Relaxed structures from a DFT study of these cases:
- bis(2,4-dimethylpentadienyl)ruthenium adsorbed on amorphous Al2O3 with 7.2 OH per nm²
- the reaction O-H* + Ru(dmpd)2 → O-Ru(dmpd)* + Hdmpd (Ru(dmpd)2 = bis(2,4-dimethylpentadienyl)ruthenium) on amorphous Al2O3 with 7.2 OH per nm²
- the reaction Ru(dmpd)2 → Ru(dmpd)* + dmpd* (Ru(dmpd)2 = bis(2,4-dimethylpentadienyl)ruthenium) on amorphous Al2O3 with 7.2 OH per nm²

They can include metastable forms and reference structures, such as a clean host or a free molecule. Learned potentials proposed many of the starting structures, and made any amorphous part.

A slab (Al72C14H50O122Ru), relaxed in r2SCAN+rVV10 with the first 104 atoms held:
259
Lattice="14.9465 0 0 -0.4733 14.8365 0 0 0 35" pbc="T T F"
H 10.179 3.767 6
H 2.469 11.185 6
H 1.038 0.044 6.198
H 8.275 7.462 6.198
H 3.041 3.541 6.731
H 10.277 10.959 6.731
O 0.355 0.411 6.761
O 10.582 3.503 6.828
O 7.592 7.829 6.761
O 2.872 10.921 6.828
H 12.92 3.476 7.071
H 5.21 10.894 7.071
O 3.419 3.941 7.52
O 10.655 11.36 7.52
H 5.532 0.909 7.611
H 12.769 8.327 7.611
O 12.959 4.206 7.703
H 6.51 6.627 7.696
O 5.249 11.624 7.703
H 13.746 14.045 7.696
O 0.908 3.279 7.923
O 9.609 5.759 7.856
O 8.144 10.697 7.923
O 1.899 13.177 7.856
O 2.869 1.349 8.008
O 5.553 1.782 8.013
O 10.106 8.767 8.008
O 12.79 9.2 8.013
O 9.796 0.95 8.106
Al 0.861 1.464 8.097
Al 9.611 2.621 8.104
O 7.967 3.343 8.13
Al 11.228 4.802 8.081
O 2.086 8.368 8.106
Al 8.097 8.882 8.097
Al 1.901 10.039 8.104
O 0.257 10.761 8.13
Al 3.518 12.22 8.081
O 6.422 5.827 8.281
O 13.659 13.245 8.281
Al 8.092 5.105 8.485
Al 0.382 12.523 8.485
Al 4.02 2.601 8.626
O 11.853 6.381 8.639
Al 11.257 10.019 8.626
O 4.143 13.8 8.639
O 14.058 1.818 8.656
O 6.348 9.236 8.656
Al 2.06 4.405 8.78
Al 10.14 7.227 8.85
Al 9.296 11.824 8.78
Al 2.43 14.646 8.85
Al 14.329 3.702 8.858
Al 6.62 11.12 8.858
O 3.364 5.818 9.201
O 10.6 13.236 9.201
Al 6.812 2.434 9.336
O 10.482 3.667 9.326
Al 14.048 9.853 9.336
O 2.772 11.086 9.326
Al 10.332 0.011 9.432
O 1.192 0.202 9.424
Al 2.622 7.429 9.432
O 8.428 7.62 9.424
O 5.396 3.583 9.509
O 0.506 5.039 9.528
Al 5.085 5.312 9.5
O 12.633 11.001 9.509
O 7.743 12.458 9.528
Al 12.322 12.73 9.5
O 2.82 3.28 9.972
O 10.057 10.698 9.972
Al 12.64 7.015 10.114
Al 4.93 14.433 10.114
O 6.635 0.832 10.174
Al 13.199 1.684 10.16
O 8.344 5.219 10.245
O 13.872 8.251 10.174
Al 5.489 9.102 10.16
O 0.634 12.638 10.245
O 11.574 0.961 10.329
O 3.864 8.38 10.329
O 13.266 3.426 10.36
O 5.556 10.844 10.36
O 3.74 0.205 10.503
O 10.977 7.623 10.503
O 8.234 2.634 10.619
O 0.524 10.052 10.619
Al 7.493 6.852 10.739
O 1.411 7.275 10.674
Al -0.216 14.27 10.739
O 8.648 14.694 10.674
Al 9.451 3.925 10.782
Al 1.741 11.344 10.782
O 5.783 6.028 10.955
O 13.02 13.446 10.955
O 13.334 5.786 11.122
O 5.624 13.205 11.122
Al 0.322 5.853 11.183
Al 7.559 13.271 11.183
O 14.385 0.993 11.252
O 6.675 8.411 11.252
Al 7.978 1.094 11.604
Al 0.268 8.512 11.604
Al 2.657 3.556 11.64
Al 9.9 10.977 11.641
Al 12.506 4.331 11.706
Al 4.801 11.745 11.704
O 10.703 4.449 11.957
O 2.996 11.88 11.956
Al 2.938 0.414 12.086
Al 11.057 0.915 12.081
Al 10.183 7.834 12.091
Al 3.341 8.338 12.085
O 1.124 4.374 12.193
O 8.62 6.956 12.204
O 8.362 11.795 12.194
O 0.912 14.351 12.207
O 4.007 4.335 12.494
O 11.242 11.762 12.498
O 9.552 1.7 12.565
O 2.819 2.103 12.577
O 0.148 6.919 12.621
O 1.842 9.119 12.571
O 10.068 9.528 12.581
O 7.386 14.337 12.62
O 12.362 2.038 12.669
Al 5.187 5.755 12.688
O 4.654 9.458 12.666
Al 12.427 13.165 12.692
O 6.678 1.69 12.794
O 13.881 9.114 12.774
Al 13.957 1.238 12.9
Al 6.251 8.65 12.902
O 3.72 6.917 13.064
O 10.957 14.339 13.074
O 11.388 7.203 13.18
O 3.679 14.615 13.164
O 6.658 4.766 13.296
O 13.889 12.186 13.321
O 12.695 4.522 13.516
O 6.235 7.054 13.524
O 4.988 11.954 13.516
O 13.472 14.483 13.535
Al 7.849 6.297 13.717
Al 0.12 13.71 13.71
Al 5.433 0.772 13.773
Al 6.609 3.128 13.788
Al 10.81 4.867 13.83
Al 12.665 8.207 13.791
Al 13.891 10.529 13.834
Al 3.126 12.282 13.817
Al 0.68 3.842 13.875
Al 7.923 11.251 13.874
O 14.493 2.501 13.971
Al 3.662 3.43 14.038
O 6.767 9.934 13.96
Al 10.909 10.839 14.036
Al 9.518 2.04 14.294
Al 0.341 6.876 14.327
Al 1.779 9.471 14.315
O 1.4 12.579 14.344
Al 7.584 14.279 14.322
O 9.147 5.242 14.361
O 5.064 2.446 14.467
Al 12.562 2.797 14.466
O 12.307 9.877 14.503
Al 4.853 10.21 14.46
O 3.093 10.594 14.543
O 10.797 3.164 14.553
H 0.98 11.668 14.656
O 8.088 2.982 14.794
O 2.057 3.128 14.788
H 8.491 3.936 14.822
O 0.108 5.202 14.806
O 0.373 10.346 14.806
O 9.297 10.544 14.789
O 7.346 12.614 14.808
O 1.349 0.055 14.905
O 9.486 0.347 14.884
O 4.008 5.082 14.893
Al 3.51 6.972 14.935
O 13.632 7.219 14.924
O 1.793 7.748 14.882
O 11.21 12.498 14.905
Al 10.749 14.391 14.945
O 5.927 14.635 14.907
O 8.485 7.504 14.953
Al 13.158 5.437 15.099
Al 5.454 12.856 15.1
O 12.318 1.094 15.185
O 4.605 8.512 15.175
O 3.681 13.193 15.336
O 11.404 5.743 15.363
Al 1.524 1.645 15.662
Al 8.786 9.068 15.681
Al 9.807 6.463 15.782
O 13.119 3.787 15.946
H 4.123 4.99 15.855
O 5.404 11.214 15.948
H 11.265 12.423 15.874
Al 2.172 13.976 15.883
H 12.758 0.957 16.033
H 4.937 8.392 16.073
H 13.92 3.391 16.348
O 10.289 8.263 16.306
O 2.999 0.901 16.416
H 6.215 10.838 16.35
O 3.587 6.67 16.696
O 10.785 14.061 16.692
O 0.281 2.162 16.765
H 4.816 2.725 16.787
O 7.622 9.67 16.827
H 10.946 8.528 16.949
H 5.534 1.001 16.994
H 3.454 1.178 17.233
O 9.119 5.833 17.245
H 3.012 7.18 17.266
O 1.516 13.285 17.316
H 10.357 14.661 17.301
H 1.477 12.335 17.421
H 4.008 4.127 17.631
H 9.486 5.024 17.602
H 7.424 9.133 17.595
H 0.357 1.905 17.686
C 4.732 3.315 17.688
C 5.618 0.662 18.017
H 4.97 14.429 18.133
H 6.871 5.501 18.231
C 5.901 3.631 18.457
H 5.22 5.63 18.849
H 2.302 0.504 18.863
C 6.623 1.221 18.856
C 6.8 2.638 18.93
C 6.138 5.046 18.907
H 8.376 0.023 19.129
H 3.087 13.524 19.403
Ru 4.717 2.057 19.454
C 2.715 1.171 19.616
H 7.57 2.991 19.613
C 7.502 0.345 19.706
H 6.549 5.103 19.917
H 2.019 1.926 19.952
H 6.495 14.278 20.003
C 3.294 13.856 20.421
C 3.584 0.508 20.54
H 7.856 0.856 20.602
H 4.291 13.53 20.722
H 2.685 3.403 20.755
C 3.759 3.509 20.787
H 4.095 4.542 20.761
H 2.567 13.357 21.071
C 4.386 1.205 21.48
C 4.568 2.62 21.549
H 6.1 4.066 21.963
H 5.087 0.6 22.051
C 5.705 3.142 22.385
H 6.519 2.42 22.475
H 5.347 3.375 23.393

A slab (Al72C14H50O122Ru), relaxed in r2SCAN+rVV10 with the first 104 atoms held:
259
Lattice="14.9465 0 0 -0.4733 14.8365 0 0 0 35" pbc="T T F"
H 10.179 3.767 6
H 2.469 11.185 6
H 1.038 0.044 6.198
H 8.275 7.462 6.198
H 3.041 3.541 6.731
H 10.277 10.959 6.731
O 0.355 0.411 6.761
O 10.582 3.503 6.828
O 7.592 7.829 6.761
O 2.872 10.921 6.828
H 12.92 3.476 7.071
H 5.21 10.894 7.071
O 3.419 3.941 7.52
O 10.655 11.36 7.52
H 5.532 0.909 7.611
H 12.769 8.327 7.611
O 12.959 4.206 7.703
H 6.51 6.627 7.696
O 5.249 11.624 7.703
H 13.746 14.045 7.696
O 0.908 3.279 7.923
O 9.609 5.759 7.856
O 8.144 10.697 7.923
O 1.899 13.177 7.856
O 2.869 1.349 8.008
O 5.553 1.782 8.013
O 10.106 8.767 8.008
O 12.79 9.2 8.013
O 9.796 0.95 8.106
Al 0.861 1.464 8.097
Al 9.611 2.621 8.104
O 7.967 3.343 8.13
Al 11.228 4.802 8.081
O 2.086 8.368 8.106
Al 8.097 8.882 8.097
Al 1.901 10.039 8.104
O 0.257 10.761 8.13
Al 3.518 12.22 8.081
O 6.422 5.827 8.281
O 13.659 13.245 8.281
Al 8.092 5.105 8.485
Al 0.382 12.523 8.485
Al 4.02 2.601 8.626
O 11.853 6.381 8.639
Al 11.257 10.019 8.626
O 4.143 13.8 8.639
O 14.058 1.818 8.656
O 6.348 9.236 8.656
Al 2.06 4.405 8.78
Al 10.14 7.227 8.85
Al 9.296 11.824 8.78
Al 2.43 14.646 8.85
Al 14.329 3.702 8.858
Al 6.62 11.12 8.858
O 3.364 5.818 9.201
O 10.6 13.236 9.201
Al 6.812 2.434 9.336
O 10.482 3.667 9.326
Al 14.048 9.853 9.336
O 2.772 11.086 9.326
Al 10.332 0.011 9.432
O 1.192 0.202 9.424
Al 2.622 7.429 9.432
O 8.428 7.62 9.424
O 5.396 3.583 9.509
O 0.506 5.039 9.528
Al 5.085 5.312 9.5
O 12.633 11.001 9.509
O 7.743 12.458 9.528
Al 12.322 12.73 9.5
O 2.82 3.28 9.972
O 10.057 10.698 9.972
Al 12.64 7.015 10.114
Al 4.93 14.433 10.114
O 6.635 0.832 10.174
Al 13.199 1.684 10.16
O 8.344 5.219 10.245
O 13.872 8.251 10.174
Al 5.489 9.102 10.16
O 0.634 12.638 10.245
O 11.574 0.961 10.329
O 3.864 8.38 10.329
O 13.266 3.426 10.36
O 5.556 10.844 10.36
O 3.74 0.205 10.503
O 10.977 7.623 10.503
O 8.234 2.634 10.619
O 0.524 10.052 10.619
Al 7.493 6.852 10.739
O 1.411 7.275 10.674
Al -0.216 14.27 10.739
O 8.648 14.694 10.674
Al 9.451 3.925 10.782
Al 1.741 11.344 10.782
O 5.783 6.028 10.955
O 13.02 13.446 10.955
O 13.334 5.786 11.122
O 5.624 13.205 11.122
Al 0.322 5.853 11.183
Al 7.559 13.271 11.183
O 14.385 0.993 11.252
O 6.675 8.411 11.252
Al 7.978 1.094 11.604
Al 0.268 8.512 11.604
Al 2.66 3.556 11.642
Al 9.899 10.971 11.644
Al 12.513 4.328 11.7
Al 4.802 11.748 11.702
O 10.707 4.464 11.951
O 2.998 11.881 11.951
Al 2.939 0.414 12.088
Al 11.05 0.917 12.083
Al 10.176 7.83 12.087
Al 3.34 8.341 12.083
O 1.125 4.377 12.195
O 8.616 6.937 12.216
O 8.363 11.793 12.194
O 0.908 14.355 12.213
O 4.001 4.346 12.503
O 11.239 11.757 12.507
O 9.552 1.701 12.568
O 2.818 2.103 12.574
O 0.142 6.921 12.619
O 1.839 9.119 12.57
O 10.054 9.517 12.577
O 7.384 14.336 12.619
O 12.361 2.039 12.666
Al 5.183 5.758 12.686
O 4.654 9.462 12.666
Al 12.425 13.17 12.69
O 6.643 1.692 12.768
O 13.871 9.114 12.77
Al 13.958 1.242 12.897
Al 6.248 8.662 12.897
O 3.723 6.924 13.063
O 10.96 14.336 13.065
O 11.374 7.19 13.183
O 3.67 14.612 13.176
O 6.643 4.777 13.323
O 13.877 12.188 13.332
O 12.702 4.533 13.51
O 6.229 7.072 13.533
O 4.994 11.948 13.512
O 13.469 14.489 13.534
Al 7.816 6.294 13.716
Al 0.115 13.72 13.722
Al 5.42 0.79 13.782
Al 6.649 3.114 13.816
Al 10.843 4.871 13.806
Al 12.658 8.204 13.782
Al 13.883 10.529 13.835
Al 3.127 12.288 13.809
Al 0.686 3.835 13.877
Al 7.92 11.26 13.874
O 14.477 2.517 13.957
Al 3.669 3.442 14.047
O 6.781 9.926 13.965
Al 10.908 10.853 14.052
Al 9.487 2.059 14.31
O 9.116 5.173 14.337
Al 0.337 6.876 14.322
Al 1.772 9.475 14.313
O 1.398 12.581 14.33
Al 7.574 14.294 14.322
O 5.066 2.463 14.479
Al 12.558 2.79 14.459
O 10.799 3.182 14.536
O 12.296 9.868 14.503
Al 4.845 10.211 14.459
O 3.086 10.597 14.534
H 8.694 4.257 14.649
H 0.981 11.679 14.65
O 8.083 2.948 14.782
O 2.061 3.12 14.789
O 0.11 5.201 14.806
O 0.364 10.341 14.804
O 9.292 10.537 14.79
O 7.346 12.62 14.81
O 1.336 0.049 14.937
O 9.49 0.337 14.878
O 3.942 5.1 14.918
Al 3.498 6.985 14.933
O 13.624 7.214 14.918
O 1.78 7.75 14.879
O 11.188 12.504 14.92
Al 10.733 14.401 14.933
O 5.915 14.635 14.913
O 8.545 7.452 14.958
Al 13.168 5.432 15.093
Al 5.452 12.852 15.102
O 12.298 1.097 15.18
O 4.592 8.517 15.176
O 11.395 5.751 15.343
O 3.68 13.168 15.335
Al 1.58 1.636 15.682
Al 8.767 9.058 15.66
O 13.117 3.787 15.945
H 3.969 5.02 15.89
Al 9.87 6.51 15.861
O 5.403 11.204 15.944
H 11.214 12.46 15.893
Al 2.178 13.955 15.884
H 12.537 1.009 16.112
H 4.783 8.448 16.121
H 13.929 3.404 16.34
H 6.21 10.822 16.346
O 3.064 0.865 16.376
O 10.272 8.291 16.36
H 4.649 3.248 16.69
O 3.569 6.739 16.711
O 10.801 14.12 16.702
O 0.386 2.212 16.81
O 7.594 9.628 16.807
H 10.904 8.6 17.008
H 7.125 0.934 17.122
H 3.694 1.155 17.065
H 6.537 4.617 17.126
H 2.85 7.077 17.243
H 7.571 2.674 17.308
O 9.224 5.789 17.287
O 1.491 13.258 17.298
H 10.114 14.497 17.251
H 1.54 12.315 17.447
H 5.376 14.548 17.428
H 9.546 4.917 17.516
H 0.171 1.651 17.556
H 7.379 9.076 17.56
C 4.314 3.22 17.722
C 7.209 1.775 17.795
H 3.237 3.185 17.836
H 5.581 5.919 17.818
C 6.106 4.988 18.058
H 3.818 14.146 18.267
C 4.775 14.659 18.32
C 5.103 4.021 18.615
H 6.925 5.212 18.739
Ru 5.393 1.88 19.039
C 7.561 1.616 19.16
H 8.44 3.565 19.345
H 2.689 2.307 19.372
C 5.372 14.642 19.623
H 9.539 2.235 19.698
C 8.508 2.584 19.818
C 6.965 0.603 19.972
C 3.449 1.927 20.039
C 5.035 3.849 20.02
H 3.128 1.058 20.608
H 5.746 4.426 20.606
H 3.637 13.781 20.552
C 4.352 2.799 20.711
H 5.102 12.824 20.7
C 4.712 13.847 20.717
H 8.313 2.697 20.886
H 7.257 0.588 21.019
H 4.899 14.262 21.708
C 4.683 2.588 22.164
H 4.554 1.541 22.437
H 5.703 2.892 22.404
H 4 3.172 22.788

A slab (Al72C14H50O122Ru), relaxed in r2SCAN+rVV10 with the first 104 atoms held:
259
Lattice="14.9465 0 0 -0.4733 14.8365 0 0 0 35" pbc="T T F"
H 10.179 3.767 6
H 2.469 11.185 6
H 1.038 0.044 6.198
H 8.275 7.462 6.198
H 3.041 3.541 6.731
H 10.277 10.959 6.731
O 0.355 0.411 6.761
O 10.582 3.503 6.828
O 7.592 7.829 6.761
O 2.872 10.921 6.828
H 12.92 3.476 7.071
H 5.21 10.894 7.071
O 3.419 3.941 7.52
O 10.655 11.36 7.52
H 5.532 0.909 7.611
H 12.769 8.327 7.611
O 12.959 4.206 7.703
H 6.51 6.627 7.696
O 5.249 11.624 7.703
H 13.746 14.045 7.696
O 0.908 3.279 7.923
O 9.609 5.759 7.856
O 8.144 10.697 7.923
O 1.899 13.177 7.856
O 2.869 1.349 8.008
O 5.553 1.782 8.013
O 10.106 8.767 8.008
O 12.79 9.2 8.013
O 9.796 0.95 8.106
Al 0.861 1.464 8.097
Al 9.611 2.621 8.104
O 7.967 3.343 8.13
Al 11.228 4.802 8.081
O 2.086 8.368 8.106
Al 8.097 8.882 8.097
Al 1.901 10.039 8.104
O 0.257 10.761 8.13
Al 3.518 12.22 8.081
O 6.422 5.827 8.281
O 13.659 13.245 8.281
Al 8.092 5.105 8.485
Al 0.382 12.523 8.485
Al 4.02 2.601 8.626
O 11.853 6.381 8.639
Al 11.257 10.019 8.626
O 4.143 13.8 8.639
O 14.058 1.818 8.656
O 6.348 9.236 8.656
Al 2.06 4.405 8.78
Al 10.14 7.227 8.85
Al 9.296 11.824 8.78
Al 2.43 14.646 8.85
Al 14.329 3.702 8.858
Al 6.62 11.12 8.858
O 3.364 5.818 9.201
O 10.6 13.236 9.201
Al 6.812 2.434 9.336
O 10.482 3.667 9.326
Al 14.048 9.853 9.336
O 2.772 11.086 9.326
Al 10.332 0.011 9.432
O 1.192 0.202 9.424
Al 2.622 7.429 9.432
O 8.428 7.62 9.424
O 5.396 3.583 9.509
O 0.506 5.039 9.528
Al 5.085 5.312 9.5
O 12.633 11.001 9.509
O 7.743 12.458 9.528
Al 12.322 12.73 9.5
O 2.82 3.28 9.972
O 10.057 10.698 9.972
Al 12.64 7.015 10.114
Al 4.93 14.433 10.114
O 6.635 0.832 10.174
Al 13.199 1.684 10.16
O 8.344 5.219 10.245
O 13.872 8.251 10.174
Al 5.489 9.102 10.16
O 0.634 12.638 10.245
O 11.574 0.961 10.329
O 3.864 8.38 10.329
O 13.266 3.426 10.36
O 5.556 10.844 10.36
O 3.74 0.205 10.503
O 10.977 7.623 10.503
O 8.234 2.634 10.619
O 0.524 10.052 10.619
Al 7.493 6.852 10.739
O 1.411 7.275 10.674
Al -0.216 14.27 10.739
O 8.648 14.694 10.674
Al 9.451 3.925 10.782
Al 1.741 11.344 10.782
O 5.783 6.028 10.955
O 13.02 13.446 10.955
O 13.334 5.786 11.122
O 5.624 13.205 11.122
Al 0.322 5.853 11.183
Al 7.559 13.271 11.183
O 14.385 0.993 11.252
O 6.675 8.411 11.252
Al 7.978 1.094 11.604
Al 0.268 8.512 11.604
Al 2.665 3.558 11.644
Al 9.902 10.978 11.642
Al 12.504 4.334 11.706
Al 4.803 11.744 11.704
O 10.699 4.453 11.959
O 2.997 11.88 11.955
Al 2.94 0.416 12.088
Al 11.056 0.909 12.079
Al 10.183 7.836 12.092
Al 3.342 8.34 12.085
O 1.129 4.377 12.194
O 8.624 6.95 12.198
O 8.366 11.796 12.199
O 0.909 14.356 12.214
O 4.01 4.342 12.508
O 11.244 11.761 12.503
O 9.553 1.694 12.562
O 2.824 2.105 12.577
O 0.146 6.919 12.62
O 1.842 9.12 12.568
O 10.066 9.529 12.584
O 7.386 14.337 12.619
O 12.358 2.031 12.671
Al 5.19 5.766 12.683
O 4.656 9.458 12.665
Al 12.428 13.166 12.692
O 6.661 1.682 12.789
O 13.881 9.115 12.776
Al 13.958 1.239 12.898
Al 6.255 8.654 12.901
O 3.725 6.921 13.066
O 10.951 14.334 13.074
O 11.391 7.202 13.175
O 3.674 14.622 13.177
O 6.654 4.775 13.292
O 13.885 12.189 13.328
O 12.691 4.527 13.515
O 6.24 7.06 13.527
O 4.992 11.95 13.513
O 13.467 14.486 13.534
Al 7.855 6.306 13.714
Al 0.116 13.714 13.721
Al 5.419 0.785 13.799
Al 6.609 3.132 13.765
Al 10.809 4.876 13.831
Al 12.665 8.206 13.791
Al 13.889 10.53 13.837
Al 3.126 12.274 13.814
Al 0.678 3.84 13.874
Al 7.928 11.248 13.881
O 14.48 2.511 13.959
O 6.769 9.936 13.959
Al 10.908 10.838 14.04
Al 3.663 3.447 14.054
Al 9.524 2.041 14.288
Al 0.337 6.874 14.325
Al 1.773 9.473 14.311
O 1.402 12.581 14.343
Al 7.576 14.281 14.319
O 9.133 5.232 14.377
O 5.072 2.472 14.485
Al 12.561 2.797 14.46
O 10.797 3.172 14.549
O 12.304 9.875 14.504
Al 4.854 10.206 14.458
O 3.093 10.588 14.538
O 8.098 2.994 14.748
H 0.98 11.672 14.659
O 2.054 3.126 14.786
H 8.512 3.962 14.75
O 0.105 5.2 14.807
O 0.373 10.352 14.805
O 9.301 10.539 14.803
O 7.349 12.614 14.811
O 1.33 0.046 14.937
O 9.475 0.349 14.889
O 3.948 5.095 14.927
Al 3.5 6.982 14.938
O 13.63 7.218 14.924
O 8.525 7.518 14.917
O 1.784 7.752 14.877
O 11.198 12.501 14.915
Al 10.739 14.389 14.941
O 5.924 14.635 14.918
Al 13.153 5.437 15.101
Al 5.455 12.845 15.101
O 12.295 1.093 15.183
O 4.604 8.51 15.176
O 3.685 13.169 15.332
O 11.397 5.752 15.358
Al 1.571 1.638 15.67
Al 8.792 9.06 15.695
Al 9.8 6.454 15.809
O 13.121 3.782 15.945
H 3.965 5.017 15.899
O 5.407 11.203 15.947
H 11.234 12.427 15.885
Al 2.184 13.962 15.875
H 12.584 1.003 16.1
H 4.896 8.406 16.091
O 3.08 0.885 16.335
H 13.931 3.405 16.343
H 6.217 10.822 16.35
O 10.262 8.237 16.378
O 3.55 6.71 16.71
O 10.773 14.093 16.701
O 0.39 2.204 16.813
H 4.81 3.44 16.832
O 7.613 9.655 16.828
H 6.559 3.124 16.857
H 3.695 1.188 17.029
H 10.873 8.482 17.072
H 2.929 7.209 17.24
H 5.197 14.625 17.23
H 8.784 4.953 17.319
O 9.117 5.849 17.279
O 1.525 13.312 17.324
H 10.192 14.59 17.275
H 7.819 2.009 17.514
H 1.605 12.38 17.521
H 0.202 1.652 17.574
H 3.177 3.239 17.596
H 7.395 9.095 17.576
C 6.981 2.664 17.736
C 4.251 3.323 17.748
H 7.429 14.618 17.913
C 4.787 14.781 18.224
H 3.829 14.3 18.376
C 4.599 4.037 18.939
Ru 5.357 1.958 19.037
C 7.042 3.359 18.973
C 7.186 14.4 18.955
H 7.288 13.318 19.086
H 3.303 5.658 19.335
C 5.77 14.804 19.266
C 5.914 4.085 19.46
H 8.392 0.051 19.601
H 3.233 0.296 19.624
H 8.929 4.146 19.578
H 8.834 2.389 19.651
H 2.576 4.093 19.664
C 3.5 4.665 19.749
C 8.274 3.307 19.834
C 3.616 1.182 20.111
H 2.838 1.876 20.419
H 6.027 4.561 20.431
C 5.955 0.462 20.564
H 3.76 4.773 20.802
H 8.039 3.372 20.898
C 4.759 1.139 20.958
H 6.797 0.533 21.249
H 4.114 2.758 22.207
C 4.776 1.893 22.26
H 5.777 2.232 22.529
H 4.405 1.252 23.065
